* LiTi2(PO4)3 [R-3c]: r²SCAN bulk modulus 102 GPa
* SnTeS4 [#10]: r2SCAN+rVV10 bulk modulus 33 GPa
* Y2Rh3Si5 [#15]: r²SCAN bulk modulus 157 GPa
* Cr3OsO6F2 [#71]: r2SCAN+rVV10 bulk modulus 225 GPa
* Hg2Ni2O7 [#227]: r²SCAN bulk modulus 189 GPa
* CoZn2Sn [#136]: PBEsol bulk modulus 99 GPa
* Fe3WO6 [#148]: r2SCAN+U bulk modulus 143 GPa
* rhombohedral BiAlO3: r²SCAN bulk modulus 133 GPa
* Ni2O3 [#167]: r²SCAN bulk modulus 235 GPa
* TiCrMnC [P4/nmm]: r²SCAN bulk modulus 107 GPa
* RbAgFeF6 [#62]: r2SCAN+U bulk modulus 61 GPa
* ZnAl2Se4 [#12]: r²SCAN bulk modulus 45 GPa; vs observed: ZnAl2Se4 (defect chalcopyrite, I-4): bulk modulus 43.7 GPa (second-order Birch-Murnaghan fit, high-pressure X-ray diffraction)
* AlPO4 [#62]: r²SCAN bulk modulus 95 GPa; vs observed: AlPO4 (berlinite, P3121): bulk modulus 29.3 GPa (298 K, adiabatic, constant electric field)
* CuFeIn2O5 [P-6m2]: r2SCAN+U+rVV10 bulk modulus 170 GPa
* Cs2SrCdI6 [#14]: r2SCAN+rVV10 bulk modulus 16 GPa
* CaCu5O6 [#131]: r2SCAN+U bulk modulus 157 GPa
* Fe3Si4O12 [P-1]: r2SCAN+U+rVV10 bulk modulus 75 GPa
* Na2SnOsO6 [#14]: r²SCAN bulk modulus 143 GPa
* YSn2 [Cmcm]: r²SCAN bulk modulus 63 GPa
* YScVN3 [P3m1]: r²SCAN bulk modulus 203 GPa
* KBa2SrCrTiRu2O12 [Cmme]: r2SCAN+U bulk modulus 175 GPa
* Co2Fe6V3O16(PO4) [C2]: r2SCAN+U bulk modulus 130 GPa
* PdPtAl4 [#123]: r²SCAN bulk modulus 130 GPa
* Fe7Sn [#229]: r²SCAN bulk modulus 158 GPa
* W4Tc [#131]: r²SCAN bulk modulus 318 GPa
* K8Ag2MoS8 [Cc]: r²SCAN bulk modulus 14 GPa
* Cu3TaSe3S [R3m]: r²SCAN bulk modulus 39 GPa
* FeF4 [#141]: r²SCAN bulk modulus 63 GPa
* YRh2Pt4AuAl4 [I4/mmm]: r²SCAN bulk modulus 186 GPa
* Ag4TeO5 [#87]: r²SCAN bulk modulus 93 GPa
* HfV2C [#139]: r²SCAN bulk modulus 180 GPa
* YMgO [#64]: r²SCAN bulk modulus 59 GPa